First-principles data

At the HSE06 on r²SCAN geometries level, an O atom (bonded to 2 In and 1 Ga; 3.02 Å from the defect) at interstitial H (charge +1; as a hydroxyl; nearest metals Ga at 2.6 Å, Zn at 2.7 Å, In at 2.7 Å, In at 3.0 Å and In at 3.0 Å) in melt-quenched amorphous InGaZnO4 (quench rate 270 K/ps) (remark: such values missed their lab check; a learned potential made the glass; includes a lasting rearrangement of the glass) shows a ¹⁷O quadrupole coupling C_Q (eQV_zz/h) of 6.33 MHz.